r²SCAN run on Ba3Te2O9 (P6_3/mmc, #194) finished: frequency of the highest phonon mode = 764 1/cm, mean phonon frequency = 322 1/cm, Debye temperature from the first moment of the phonon density of states = 618 K, largest gap in the vibrational density of states (VDOS) = 62 1/cm, zero-point vibrational energy = 59.9 meV atom⁻¹, cv at 298 K = 0.340 kJ/(kg K)
r2SCAN+rVV10 run on Cs2YbCl4 (I4/mmm, #139) finished: frequency of the highest phonon mode = 288 1/cm, highest LO phonon frequency at Γ = 278 1/cm, mean phonon frequency = 103 1/cm, Debye temperature from the first moment of the phonon density of states = 197 K, largest gap in the vibrational density of states (VDOS) = 56 1/cm, zero-point vibrational energy = 19.1 meV atom⁻¹
r²SCAN run on Ca3GeN (Pm-3m) finished: frequency of the highest phonon mode = 424 1/cm, mean phonon frequency = 198 1/cm, Debye temperature from the first moment of the phonon density of states = 379 K, largest gap in the vibrational density of states (VDOS) = 0 1/cm, zero-point vibrational energy = 36.7 meV atom⁻¹, cv at 298 K = 0.549 kJ/(kg K)
r²SCAN run on Sr3IrO6 (P2_1/c, #14) finished: frequency of the highest phonon mode = 730 1/cm
r2SCAN+U run on MnAl2TiO6 (R3, #146) finished: frequency of the highest phonon mode = 772 1/cm, highest LO phonon frequency at Γ = 772 1/cm, mean phonon frequency = 423 1/cm, Debye temperature from the first moment of the phonon density of states = 811 K, largest gap in the vibrational density of states (VDOS) = 9 1/cm, zero-point vibrational energy = 78.6 meV atom⁻¹
r²SCAN run on beta-FeP4 (C2/c, #15) finished: frequency of the highest phonon mode = 542 1/cm, highest LO phonon frequency at Γ = 534 1/cm, mean phonon frequency = 340 1/cm, Debye temperature from the first moment of the phonon density of states = 653 K, largest gap in the vibrational density of states (VDOS) = 0 1/cm, zero-point vibrational energy = 63.3 meV atom⁻¹
r²SCAN run on GdWO4Br (P-1, #2) finished: frequency of the highest phonon mode = 996 1/cm, highest LO phonon frequency at Γ = 991 1/cm, mean phonon frequency = 316 1/cm, Debye temperature from the first moment of the phonon density of states = 606 K, largest gap in the vibrational density of states (VDOS) = 334 1/cm, zero-point vibrational energy = 58.8 meV atom⁻¹
r²SCAN run on Mg4HgS5 (R3m, #160) finished: frequency of the highest phonon mode = 422 1/cm, highest LO phonon frequency at Γ = 422 1/cm, mean phonon frequency = 227 1/cm, Debye temperature from the first moment of the phonon density of states = 435 K, largest gap in the vibrational density of states (VDOS) = 11 1/cm, zero-point vibrational energy = 42.2 meV atom⁻¹
r2SCAN+U run on Rb2Mn(SO4)2·6H2O (P21/c) finished: frequency of the highest phonon mode = 3520 1/cm, highest LO phonon frequency at Γ = 3520 1/cm, mean phonon frequency = 913 1/cm, Debye temperature from the first moment of the phonon density of states = 1751 K, largest gap in the vibrational density of states (VDOS) = 1619 1/cm, zero-point vibrational energy = 169.7 meV atom⁻¹
r²SCAN run on painite (CaAl9ZrO15(BO3)) finished: frequency of the highest phonon mode = 1355 1/cm, highest LO phonon frequency at Γ = 1355 1/cm, mean phonon frequency = 492 1/cm, Debye temperature from the first moment of the phonon density of states = 944 K, largest gap in the vibrational density of states (VDOS) = 329 1/cm, zero-point vibrational energy = 91.5 meV atom⁻¹
r²SCAN run on MgGe(PO4)2 (C2/m) finished: frequency of the highest phonon mode = 1286 1/cm, highest LO phonon frequency at Γ = 1286 1/cm, mean phonon frequency = 521 1/cm, Debye temperature from the first moment of the phonon density of states = 1000 K, largest gap in the vibrational density of states (VDOS) = 161 1/cm, zero-point vibrational energy = 97.0 meV atom⁻¹
r2SCAN+U run on SrNi2V2O8 (I4_1cd, #110) finished: frequency of the highest phonon mode = 934 1/cm, mean phonon frequency = 378 1/cm, Debye temperature from the first moment of the phonon density of states = 725 K, largest gap in the vibrational density of states (VDOS) = 275 1/cm, zero-point vibrational energy = 70.3 meV atom⁻¹, cv at 298 K = 0.558 kJ/(kg K)